DFT results

When monoclinic SnRhTi [Cm] is calculated with r2SCAN meta-GGA (remark: signs depend on the cell's orientation), the Pockels coefficient (r11) is 1.02 pm/V, the Pockels coefficient (r53) is 0.42 pm/V, the Pockels coefficient (r62) is 0.32 pm/V and the Pockels coefficient (r13) is -0.07 pm/V.
When Bi6ZrO8(PO4)2 [C2] is calculated with r2SCAN meta-GGA (remark: signs depend on the cell's orientation), the Pockels coefficient (r41) is 0.34 pm/V and the Pockels coefficient (r63) is 0.11 pm/V.
We ran r²SCAN and r²SCAN+rVV10 on K2SrCdSb2 [Pmc21] (remark: signs depend on the cell's orientation) and found that its Pockels coefficient (r23) is 3.05 pm/V, its Pockels coefficient (r42) is 2.12 pm/V, its Pockels coefficient (r51) is -0.69 pm/V, its Pockels coefficient (r33) is -0.66 pm/V and its Pockels coefficient (r13) is 0.50 pm/V.
We ran r2SCAN meta-GGA on orthorhombic BeZn2O3 [Imm2] (remark: signs depend on the cell's orientation) and found that its Pockels coefficient (r51) is -2.43 pm/V, its Pockels coefficient (r13) is -2.01 pm/V, its Pockels coefficient (r23) is 1.52 pm/V, its Pockels coefficient (r42) is 1.21 pm/V and its Pockels coefficient (r33) is -0.76 pm/V.
We ran r2SCAN meta-GGA on monoclinic BiSiF7 [P21] (remark: signs depend on the cell's orientation) and found that its Pockels coefficient (r52) is -0.21 pm/V and its Pockels coefficient (r41) is 0.16 pm/V.
We ran r2SCAN meta-GGA on monoclinic AlPO4 [C2] (remark: signs depend on the cell's orientation) and found that its Pockels coefficient (r12) is 0.16 pm/V, its Pockels coefficient (r32) is 0.15 pm/V, its Pockels coefficient (r22) is -0.12 pm/V, its Pockels coefficient (r61) is 0.10 pm/V, its Pockels coefficient (r43) is 0.07 pm/V and its Pockels coefficient (r41) is -0.06 pm/V.
When hexagonal MoWSeS3 [P-6m2] is calculated with r²SCAN and r²SCAN+rVV10 (remark: signs depend on the cell's orientation), the Pockels coefficient (r22) is 0.24 pm/V.
We ran r²SCAN and r²SCAN+rVV10 on MgGa2Te3Se [P1] (remark: signs depend on the cell's orientation) and found that its Pockels coefficient (r42) is 0.95 pm/V, its Pockels coefficient (r53) is 0.85 pm/V, its Pockels coefficient (r11) is 0.77 pm/V, its Pockels coefficient (r31) is 0.74 pm/V, its Pockels coefficient (r22) is 0.73 pm/V and its Pockels coefficient (r43) is 0.66 pm/V.
We ran r2SCAN meta-GGA on monoclinic Al2Ca2SiO7 [P21] (remark: signs depend on the cell's orientation) and found that its Pockels coefficient (r22) is -0.12 pm/V and its Pockels coefficient (r61) is -0.05 pm/V.
We ran r2SCAN meta-GGA on tetragonal HfCaLi2F8 [I-4] (remark: signs depend on the cell's orientation) and found that its Pockels coefficient (r51) is 0.78 pm/V, its Pockels coefficient (r13) is 0.32 pm/V, its Pockels coefficient (r63) is 0.24 pm/V and its Pockels coefficient (r41) is -0.16 pm/V.
When triclinic Ga2ZnSeS3 [P1] is calculated with r2SCAN meta-GGA (remark: signs depend on the cell's orientation), the Pockels coefficient (r41) is 2.72 pm/V, the Pockels coefficient (r52) is 2.71 pm/V, the Pockels coefficient (r63) is 2.66 pm/V, the Pockels coefficient (r11) is 0.44 pm/V, the Pockels coefficient (r53) is 0.43 pm/V and the Pockels coefficient (r31) is 0.32 pm/V.
When monoclinic Al4Y4O11 [Pm] is calculated with r2SCAN meta-GGA (remark: signs depend on the cell's orientation), the Pockels coefficient (r21) is 0.88 pm/V, the Pockels coefficient (r62) is -0.86 pm/V, the Pockels coefficient (r23) is -0.38 pm/V and the Pockels coefficient (r42) is 0.26 pm/V.
When monoclinic BeHgS2 [Cm] is calculated with r2SCAN meta-GGA (remark: signs depend on the cell's orientation), the Pockels coefficient (r42) is 9.13 pm/V, the Pockels coefficient (r11) is -6.59 pm/V, the Pockels coefficient (r62) is 4.48 pm/V, the Pockels coefficient (r31) is 3.55 pm/V, the Pockels coefficient (r21) is 3.12 pm/V and the Pockels coefficient (r51) is -2.84 pm/V.
We ran r2SCAN meta-GGA on BiGeF5 [P1] (remark: signs depend on the cell's orientation) and found that its Pockels coefficient (r32) is 2.10 pm/V, its Pockels coefficient (r51) is 2.04 pm/V, its Pockels coefficient (r41) is -2.03 pm/V, its Pockels coefficient (r63) is -1.86 pm/V, its Pockels coefficient (r12) is 1.62 pm/V and its Pockels coefficient (r13) is 1.52 pm/V.
When monoclinic LaCsP4O12 [P21] is calculated with r2SCAN meta-GGA (remark: signs depend on the cell's orientation), the Pockels coefficient (r43) is 1.79 pm/V, the Pockels coefficient (r32) is 1.02 pm/V, the Pockels coefficient (r12) is -0.38 pm/V, the Pockels coefficient (r41) is 0.28 pm/V, the Pockels coefficient (r22) is -0.24 pm/V and the Pockels coefficient (r63) is 0.11 pm/V.
When triclinic SnAg2BaTeS3 [P1] is calculated with r²SCAN and r²SCAN+rVV10 (remark: signs depend on the cell's orientation), the Pockels coefficient (r41) is 1.60 pm/V, the Pockels coefficient (r21) is -1.42 pm/V, the Pockels coefficient (r32) is -1.12 pm/V, the Pockels coefficient (r11) is -0.52 pm/V, the Pockels coefficient (r61) is 0.17 pm/V and the Pockels coefficient (r63) is 0.06 pm/V.
We ran r²SCAN and r²SCAN+rVV10 on monoclinic CH3NH3AsO2·H2O [P21] (remark: signs depend on the cell's orientation) and found that its Pockels coefficient (r22) is -0.85 pm/V, its Pockels coefficient (r63) is -0.43 pm/V, its Pockels coefficient (r43) is 0.30 pm/V, its Pockels coefficient (r32) is 0.26 pm/V, its Pockels coefficient (r52) is -0.24 pm/V and its Pockels coefficient (r12) is 0.22 pm/V.
We ran r2SCAN meta-GGA on hexagonal Mg3Sr4F14 [P-62m] (remark: signs depend on the cell's orientation) and found that its Pockels coefficient (r11) is -0.53 pm/V.
When LaY7O12 [I212121] is calculated with r2SCAN meta-GGA (remark: signs depend on the cell's orientation), the Pockels coefficient (r52) is -0.31 pm/V, the Pockels coefficient (r63) is -0.23 pm/V and the Pockels coefficient (r41) is -0.17 pm/V.
We ran r2SCAN meta-GGA on rhombohedral In3ScS6 [R3] (remark: signs depend on the cell's orientation) and found that its Pockels coefficient (r11) is -0.98 pm/V, its Pockels coefficient (r13) is 0.60 pm/V, its Pockels coefficient (r51) is 0.57 pm/V, its Pockels coefficient (r33) is -0.41 pm/V, its Pockels coefficient (r22) is -0.06 pm/V and its Pockels coefficient (r41) is 0.05 pm/V.
When tetragonal AlInCu2S4 [I-4] is calculated with r2SCAN meta-GGA (remark: signs depend on the cell's orientation), the Pockels coefficient (r51) is 1.21 pm/V, the Pockels coefficient (r13) is 1.13 pm/V, the Pockels coefficient (r41) is 1.03 pm/V and the Pockels coefficient (r63) is 0.98 pm/V.
When MgCd2O3 [Cc] is calculated with r2SCAN meta-GGA (remark: signs depend on the cell's orientation), the Pockels coefficient (r33) is 5.23 pm/V, the Pockels coefficient (r62) is 3.22 pm/V, the Pockels coefficient (r21) is 3.13 pm/V, the Pockels coefficient (r11) is -3.11 pm/V, the Pockels coefficient (r51) is -1.99 pm/V and the Pockels coefficient (r13) is -1.94 pm/V.
When monoclinic C4H12AgNS5 [Cc] is calculated with r²SCAN and r²SCAN+rVV10 (remark: signs depend on the cell's orientation), the Pockels coefficient (r33) is -3.52 pm/V, the Pockels coefficient (r31) is 2.67 pm/V, the Pockels coefficient (r53) is 2.22 pm/V, the Pockels coefficient (r11) is 1.96 pm/V, the Pockels coefficient (r23) is -1.20 pm/V and the Pockels coefficient (r21) is 0.69 pm/V.
We ran r²SCAN and r²SCAN+rVV10 on triclinic In2ZnTe3Se [P1] (remark: signs depend on the cell's orientation) and found that its Pockels coefficient (r31) is -0.51 pm/V, its Pockels coefficient (r11) is -0.48 pm/V, its Pockels coefficient (r23) is -0.48 pm/V, its Pockels coefficient (r32) is 0.47 pm/V, its Pockels coefficient (r33) is -0.42 pm/V and its Pockels coefficient (r22) is 0.30 pm/V.
We ran r2SCAN meta-GGA on AgAl3As2Se2 [P-4m2] (remark: signs depend on the cell's orientation) and found that its Pockels coefficient (r51) is -1.28 pm/V and its Pockels coefficient (r13) is -0.86 pm/V.
We ran r2SCAN meta-GGA on gamma-LiIO3 (remark: signs depend on the cell's orientation) and found that its Pockels coefficient (r33) is 5.80 pm/V, its Pockels coefficient (r51) is 4.70 pm/V, its Pockels coefficient (r23) is 4.68 pm/V, its Pockels coefficient (r42) is 3.97 pm/V and its Pockels coefficient (r13) is 2.47 pm/V.
We ran r2SCAN meta-GGA on triclinic TaSeO5 [P1] (remark: signs depend on the cell's orientation) and found that its Pockels coefficient (r12) is -0.87 pm/V, its Pockels coefficient (r63) is -0.60 pm/V, its Pockels coefficient (r41) is 0.59 pm/V, its Pockels coefficient (r42) is 0.53 pm/V, its Pockels coefficient (r23) is -0.45 pm/V and its Pockels coefficient (r33) is 0.44 pm/V.
We ran r2SCAN meta-GGA on tetragonal MgSr2Ge2O7 [P-421m] (remark: signs depend on the cell's orientation) and found that its Pockels coefficient (r41) is 0.34 pm/V and its Pockels coefficient (r63) is -0.15 pm/V.
When HP-Bi2O3 [P31c] is calculated with r2SCAN meta-GGA (remark: signs depend on the cell's orientation), the Pockels coefficient (r33) is 9.50 pm/V, the Pockels coefficient (r51) is -2.71 pm/V, the Pockels coefficient (r13) is -1.89 pm/V and the Pockels coefficient (r11) is 0.50 pm/V.
We ran r2SCAN meta-GGA on monoclinic Zn2CdS3 [Cc] (remark: signs depend on the cell's orientation) and found that its Pockels coefficient (r33) is -2.59 pm/V, its Pockels coefficient (r21) is -1.88 pm/V, its Pockels coefficient (r11) is 1.87 pm/V, its Pockels coefficient (r62) is -1.84 pm/V, its Pockels coefficient (r23) is 1.38 pm/V and its Pockels coefficient (r13) is 1.34 pm/V.
When monoclinic Nb2P4O15 [P21] is calculated with r2SCAN meta-GGA (remark: signs depend on the cell's orientation), the Pockels coefficient (r22) is 0.66 pm/V, the Pockels coefficient (r63) is -0.42 pm/V, the Pockels coefficient (r43) is 0.26 pm/V, the Pockels coefficient (r61) is 0.26 pm/V, the Pockels coefficient (r32) is 0.22 pm/V and the Pockels coefficient (r52) is -0.08 pm/V.
We ran r2SCAN meta-GGA on La2Si2O7 [P1] (remark: signs depend on the cell's orientation) and found that its Pockels coefficient (r11) is 1.01 pm/V, its Pockels coefficient (r21) is -0.95 pm/V, its Pockels coefficient (r22) is -0.92 pm/V, its Pockels coefficient (r33) is 0.79 pm/V, its Pockels coefficient (r51) is -0.63 pm/V and its Pockels coefficient (r62) is -0.55 pm/V.